r2SCAN run on α-LiSiON finished: ΔE_f = -2.04 eV per atom
r2SCAN+rVV10 run on rhombohedral LiYZrON2 (R3m, #160) finished: ΔE_f = -2.25 eV per atom
r2SCAN run on tetragonal Y2Cr3Sn5 (P4/mnc, #128) finished: ΔE_f = -0.26 eV per atom
r2SCAN run on trigonal Fe4Ge3 (P-3m1, #164) finished: ΔE_f = -0.02 eV per atom
HSE06+D3 run on triclinic Ti8RuCu2Te (P-1, #2) finished: ΔE_f = -0.34 eV per atom
PBEsol run on monoclinic YTh3Cr8Al6C6 (Cm, #8) finished: ΔE_f = -0.30 eV per atom
r2SCAN+rVV10 run on trigonal MgZrAs2Se6 (P-3m1, #164) finished: ΔE_f = -0.81 eV per atom
r2SCAN+U run on orthorhombic CaAgCoF6 (Pca2_1, #29) finished: ΔE_f = -2.65 eV per atom
r2SCAN+rVV10 run on IrMoO5 (Cmc21) finished: ΔE_f = -1.49 eV per atom
r2SCAN+U run on Cs3NaFe12O20 (Fm-3) finished: ΔE_f = -1.64 eV per atom
optB86b-vdW run on rhombohedral SiAs2Te4 (R-3m, #166) finished: ΔE_f = 0.04 eV per atom
r2SCAN+U run on cubic PtAu2CrO6 (Pn-3, #201) finished: ΔE_f = -0.83 eV per atom
r2SCAN run on rhombohedral Co2In2Si3 (R-3m, #166) finished: ΔE_f = -0.26 eV per atom
r2SCAN+rVV10 run on orthorhombic In2WO6 (Pbcn, #60), treated as non-magnetic finished: ΔE_f = -2.11 eV per atom
optB86b-vdW run on rhombohedral Ga2GeSi2Te3 (R3m, #160) finished: ΔE_f = -0.14 eV per atom
r2SCAN run on CoNi5Ga3GeAs2 (Pmn21) finished: ΔE_f = -0.29 eV per atom